Calculated properties

ωB97X-D3(BJ) predicts that the gas-phase protonolysis TS for WH2Cl3 + H2 → WH3Cl2 + HCl (reaction path with 2S+1 = 2) has an imaginary frequency magnitude of 402 cm^-1, a length of the additional W-H bond between the two reactants of 2.08 Å, a W-H MBO (additional reactant–reactant bond) of 0.17, a Hirshfeld partial charge summed over the first reactant's atoms of -0.07 e and an excess of spin-up over spin-down electrons on the first reactant's atoms of 1.00.
rev-vdW-DF2 gives the transition state for diffusion of N into the Mo/Si-terminated tetragonal MoSi2(110) surface (5.6×10¹⁴ N atoms/cm² adlayer (3 per cell), weakest-bound atom, others on the surface, between most stable sites at ≤ 2.15 Å and 2.15–4.3 Å depth) a largest atomic displacement in the host lattice caused by all the cell's nitrogen atoms together of 1.26 Å and a total strain energy of the substrate in the simulation cell, arising from all its N atoms of 3.54 eV.
DFT (PBEsol) predicts that diffusion of the pair of substitutional Zn and a vacancy on Si sites along the coincidence interface of tetragonal MoSi2(110) with Ti-terminated TiN(111) (matched at 4:9 surface cells, rotated by 0.1°, TiN strained by 0.9% and 0.6%) (remark: the same calculation in r2SCAN missed its lab check; an idealized interface; may be too low, as the bulk's cell is small) has an energy change on moving the defect from bulk MoSi2 to the boundary (negative if energetically favourable) of -1.63 eV.
DFT (r2SCAN) gives As at the coincidence interface of Mo(001) with TiN(001) (one solute atom per 0.79 nm², matched at 8:9 surface cells, rotated by 45°, TiN strained by -0.7% and -0.7%) (remark: not checked against measurements; an idealized interface, with no sites tried inside the TiN) a free-surface segregation energy of a solute from a substitutional site in bulk Mo to the Mo fracture surface (negative if bound) of -3.64 eV.
rev-vdW-DF2//r2SCAN+rVV10 predicts that the reaction Al(Me2amd)* + F* + H(Me2amd)(g) → Al(Me2amd)2* + HF(g) (Me2amd = N,N'-dimethylacetamidinate) at a top Al atom (originally bonded to 6 F) on α-AlF3(01-12) at its sixfold-coordinated site (1.92 nm² supercell) (remark: not checked against measurements; a state may be metastable) has a ΔE of ligand uptake of 1.72 eV.
r2SCAN+rVV10 predicts that an I_Se center in cristobalite-like GeSe2 in I-42d, tetragonal has a Q_Bader(I), q = +1 of -0.16 e and a Q_Bader(I), q = -1 of -0.24 e.
PBEsol on r2SCAN+rVV10 geometries gives rutile-type TiO2 with 1 La on the Ti sublattice and 1 Cl on the O sublattice per 16-formula-unit cell (lowest-energy configuration found, relaxed to zero stress, space group Cm, parent rutile axes with a ≤ b) (remark: not checked against measurements; the rutile cell can't hold a distortion that may lower it; its symmetry isn't settled) a mean Born dynamical charge of titanium in the a direction of 5.46 e, an average Ti Born charge Z* parallel to b of 5.46 e, a mean Z*_cc(Ti) of 6.93 e, a mean Born dynamical charge of lanthanum in the a direction of 4.24 e, an average La Born charge Z* parallel to b of 4.24 e and a mean Z*_cc(La) of 5.50 e.
harmonic transition-state theory on RPBE//rev-vdW-DF2 predicts that HCOOH* → COOH* + H* on Ru(0001) precovered with 1.3 dmbd nm⁻² (1.59 nm² cell, dmbd: 2,3-dimethylbutadiene) (remark: any barrier to entering the layer is left out) has a log₁₀ of the reaction probability per gas-surface collision at 300 °C, without blocking by the layer of -7.9.
harmonic transition-state theory on rev-vdW-DF2 gives the reaction Mo(NH3)(PF3)2* → Mo(PF3)2* + NH3* on Mo/N-terminated β-Mo2N(001) (remark: this method missed its lab check on barriers; the program warned about an electronic state) a log10 of the site-normalized backward rate constant in s⁻¹ at unit coverages, 300 °C of 5.3.
DFT (r2SCAN) gives a N_i center in β-SiC (total magnetization (μB): 1 for q = 0, 0 for q = -1) (remark: one charge would lose its carrier to a band; such values missed their lab check) an energy released on relaxing charge state 0 from the equilibrium geometry of charge state -1 to its own of 0.70 eV, a HR factor, q = 0, starting at the q = -1 geometry of 17, an effective vibrational quantum ħΩ at charge 0 along the generalized coordinate Q between charge states 0 and -1 of 38 meV and an effective vibrational quantum ħΩ at charge -1 along the generalized coordinate Q between charge states 0 and -1 of 57 meV.
RPBE gives a 6-atom Zn cluster on Mo(110), with half a layer of O in threefold hollows (2×1) (unreacted with the surface) (remark: the same calculation in r2SCAN+rVV10 missed its lab check; a larger cell may hold a lower, longer shape; the flat form isn't level) a heaped or upright form energy, taken relative to the flat-lying form of 0.11 eV.
G0W0@ωB97X-D3(BJ)//ωB97X-D3(BJ) predicts that gaseous Mo(EtCp)2H (name: bis(ethylcyclopentadienyl)hydridomolybdenum) (remark: not checked against measurements) has an IE of occupied level 1, numbered from the top with degenerate levels merged of 5.9 eV, an IE of occupied level 2, numbered from the top with degenerate levels merged of 6.3 eV, an IE of occupied level 3, numbered from the top with degenerate levels merged of 6.6 eV, an IE of occupied level 4, numbered from the top with degenerate levels merged of 8.6 eV, an IE of occupied level 5, numbered from the top with degenerate levels merged of 9.2 eV and an IE of occupied level 6, numbered from the top with degenerate levels merged of 9.4 eV.
r2SCAN+rVV10 predicts that the reaction Y* + F* + HBr(g) → YBr* + HF(g) at a top Y atom (originally bonded to 8 F) on YF3(010) (1.66 nm² supercell) (remark: not checked against measurements) has a ΔE of ligand uptake of 0.07 eV.
RPBE predicts that a Si dangling bond (backed by three O) near the interface of SiO2 on Si(110) (4.3 Å into the amorphous SiO2 from interface 2, total charge 0, reaction: Si-H + HF → Si-F + H2) (remark: one path at one site in one model; the reactants have a lower arrangement; not checked against measurements) has an initial-state energy relative to the isolated neutral passivated site and gas-phase HF of 0.58 eV.
PBEsol on r2SCAN geometries predicts that vacancy-mediated indium diffusion in VN in P-6m2, hexagonal (begun from In on an N site and an N vacancy, lowest pair configuration with In relocated to an V site) (remark: not checked against measurements; a structure wasn't relaxed in its final electronic state; the host rearranges differently round the pair and the lone vacancy) has a solute–vacancy binding energy (positive = attractive) of 1.22 eV.
DFT (r2SCAN) gives Al on As's site in zinc-blende AlAs in F-43m (net spin 2 μB at charge 0 and 1 μB at charge -1) (remark: such values missed their lab check) an emission bandwidth at 0 K for electron capture by a center of charge 0 of 0.17 eV and an emission linewidth at 0 K for hole capture by the -1 charge state of 0.17 eV.
optB86b-vdW on r2SCAN geometries predicts that a Sb_Si center in TiSi2 in Cmcm, orthorhombic (lowest-energy inequivalent site, rich limits bounded by the elemental phases or spontaneous vacancy formation, competing compounds not considered) (remark: not checked against measurements) has a solution energy of Sb under Ti-rich conditions, relative to bulk Sb of 0.76 eV and a solution energy of Sb under Si-rich conditions, relative to bulk Sb of 1.61 eV.
DFT (r2SCAN) predicts that an O atom (bonded to 4 In; 3.04 Å from the defect) at an O vacancy (charge +2; the missing O was bonded to 3 In; nearest metals In at 2.0 Å, In at 2.0 Å, In at 2.2 Å, In at 3.4 Å and In at 3.4 Å) in amorphous In-Zn oxide (In:Zn = 2:1) (remark: such values missed their lab check; a learned potential made the glass) has a ¹⁷O quadrupole coupling constant (C_Q) of -2.51 MHz and a quadrupole asymmetry parameter η of 0.25.
transition-state theory on RPBE with r2SCAN+rVV10's prefactor predicts that a single Ag adatom on Cu(110) under 1.5% of biaxial compression (remark: not checked against measurements; the prefactor is assumed, and may be tenfold off) has an exchange rate per path with a surface atom at 25 °C of 2.3e+06 s⁻¹, an exchange rate per path with a surface atom at 100 °C of 3.4e+07 s⁻¹, an exchange rate per path with a surface atom at 250 °C of 7.7e+08 s⁻¹ and an exchange rate per path with a surface atom at 400 °C of 4.3e+09 s⁻¹.
DFT (r2SCAN) gives V at the coincidence interface of Mo(110) with β-Si3N4(0001) (substituting for Mo 3.2 Å from the interface plane, one solute atom per 1.05 nm², matched at 15:2 surface cells, rotated by 19.5°, Si3N4 strained by 3.6% and 1.5%) (remark: not checked against measurements; an idealized interface, with no sites tried inside the Si3N4) an impurity segregation energy with respect to the substitutional position in bulk Mo (negative = attractive) of 0.03 eV.
DFT (r2SCAN) gives an O atom (bonded to 1 In and 2 Ga; 3.18 Å from the defect) at an O vacancy (charge 0; the missing O was bonded to 4 In; nearest metals In at 1.7 Å, In at 2.1 Å, In at 2.1 Å, In at 2.3 Å and Ga at 3.3 Å) in amorphous InGaZnO_x (In/Ga/Zn molar ratio 3/2/1) (remark: not checked against measurements; a learned potential made the glass; with the core hole its sign may differ) an O 1s BE shift (initial state only) vs. mean O BE of the defect-free film of 0.44 eV and an initial-state O 1s core-level shift (CLS) from the same atom's binding energy in the pristine structure of -0.06 eV.
r2SCAN+rVV10 predicts that the (10-10) surface of AlN, capped with one NH2 per top-layer Al and one H per top-layer N, in which 4.3 NH2 per nm² have been replaced by Br (0.93 nm² supercell) has an E_v of the slab's upper half relative to E_vac of -6.29 eV and a conduction band edge of the slab's upper half on the absolute (vacuum) scale of -1.54 eV.
LAK on r2SCAN geometries predicts that a Ga atom (bonded to 4 O; 2.82 Å from the defect) at interstitial H (charge -1; as H on metal; nearest metals Ga at 1.5 Å, Ga at 2.2 Å, Ga at 2.7 Å, Ga at 2.8 Å and Ga at 2.9 Å) in am-Ga2O3 (remark: such values missed their lab check; a learned potential made the glass; usually not the lowest form at this charge) has a ⁷¹Ga quadrupolar coupling constant C_Q of -10.9 MHz.
TASK gives near-interface V_Ga, fully strained (pseudomorphic) Al0.5Ga0.5N on GaN(0001) (4.2-Å depth in GaN relative to interface 2, (000-1) (N-polar) GaN face adjoining Al0.5Ga0.5N, bonded to 4 N atoms) (remark: one site in one model; a metastable level in HSE06; the defect moves or rebonds away from this site; the same calculation in HSE06 missed its lab check) an E_t − E_v (+3/+2), GaN of 0.44 eV.
DFT (r2SCAN) predicts that Nb_Ti-doped cubic SrTiO3 (Pm-3m) at 12.5% Ti-site occupancy (2.1×10^21 cm^-3) (periodic neutral impurities, r2SCAN lattice of the undoped host, spin-orbit coupling neglected) (remark: the same calculation in HSE06 missed its lab check; forms that distort the whole host were lower) has a calculated shift in bandgap energy from the undoped to the doped crystal (host-like band edges) of 0.145 eV.
r2SCAN+rVV10 predicts that the band of the bend of CH bonded to two C and Rh (mixed with the bend of CH bonded to two C and Ru; the 6th highest in wavenumber of 6 such; 4 modes per cell) at the reacting site after the step RuCp2 → Ru(C5H5)* + C5H5* on bare (111)-oriented Rh (1.0 nm² surface cell) (remark: the product may have lower forms) has a share of the assigned vibration in the band of 73 %.
DFT (r2SCAN) gives B on N's site next to Mg on B's site in h-BN in P63/mmc (at the measured lattice, charge +3) (remark: such values missed their lab check) an initial-state shift in N 1s core-electron binding energy (ΔCEBE) from its perfect-crystal value, for a single atom 1.6 Å from the defect center of 3.40 eV, an initial-state shift in N 1s core-electron binding energy (ΔCEBE) from its perfect-crystal value, for a single atom 1.7 Å from the defect center of 3.40 eV, an average initial-state N 1s core-level shift (CLS, binding-energy scale) from pristine bulk for 2 atoms in the shell 2.7 Å from the defect center, lower in value of the shell's 2 environments of 3.04 eV, a N 1s BE(defective) − BE(pristine), initial state only, single atom, higher-valued of 2 kinds of site at 2.7 Å from the defect centre of 4.43 eV and an initial-state shift in N 1s core-electron binding energy (ΔCEBE) from its perfect-crystal value, for a single atom 3.2 Å from the defect center of 3.09 eV.
HSE06 on r2SCAN geometries predicts that an O atom (bonded to 1 In and 2 Ga; 3.23 Å from the defect) (the higher in coupling of 2 such) at an O vacancy (charge 0; the missing O was bonded to 3 Ga; nearest metals Ga at 1.5 Å, Ga at 1.6 Å, Ga at 2.6 Å, In at 3.1 Å and Ga at 3.4 Å) in a-InGaO (In:Ga = 1:2) (remark: such values missed their lab check; a learned potential made the glass) has a ¹⁷O quadrupole coupling constant (C_Q) of 6.67 MHz.
PBE0-D3(BJ)//ωB97X-D3(BJ) predicts that the gas-phase electron-impact dissociative ionization Cr(CO)5(N2) + e⁻ → CO⁺ + Cr(CO)4(N2) + 2e⁻ has an E_th (thermochemical, 0 K) of 15.74 eV.
r2SCAN ΔSCF on r2SCAN+rVV10 geometries predicts that a C atom (in C4F5; bonded to 2 C and F) of reacted hexafluorobutadiene (split into C4F5 (on Hf and O) and F (on Hf)) on fluorinated monoclinic HfO2(001) with 7.6 × 10¹⁴ bridging F atoms/cm² (adsorption density 0.95 nm⁻²) (remark: not checked against measurements; one of several forms of this termination; the surface is metastable, as it has a lower form; other products may be lower) has a core-level C 1s binding-energy shift relative to C bonded to 2 C and F in gaseous C4F6 of -0.87 eV, an initial-state part of the C 1s shift (relative to C bonded to 2 C and F in gaseous C4F6) of 0.40 eV and a final-state (screening) part of the C 1s shift (relative to C bonded to 2 C and F in gaseous C4F6) of -1.27 eV.
DFT (PBEsol) gives InAs in F-43m (under a constant hydrostatic tension of 2 GPa, in tension along [100], other stresses relaxed, stress and strain counted from the hydrostatic state) a true stress at 15% elongation of 7.88 GPa, a true stress at 17.5% elongation of 9.02 GPa, a true stress at 20% elongation of 10.0 GPa, a true stress at 22.5% elongation of 10.9 GPa, a true stress at 25% elongation of 11.5 GPa and a true stress at 27.5% elongation of 11.9 GPa.
hybrid DFT (HSE06) gives a Ga_In-O_i pair in bixbyite In2O3 in Ia-3, cubic (charge +1, spin 1/2, on the In site with 6 O at a mean 2.19 Å, about C1 symmetry, nucleus: In with 6 O at 2.09 to 2.23 Å, 3.17 Å from the atom with the most spin) a C_Q(¹¹⁵In) of 178 MHz, a η of 0.11, an integrated spin magnetization in the atom's Voronoi volume of 0.000 electrons, a s-orbital spin population in the atom's PAW sphere of -0.001 electrons, a p-projected spin magnetization within the atom's PAW sphere of -0.001 electrons and a d contribution to the site's PAW-sphere spin magnetisation of 0.001 electrons.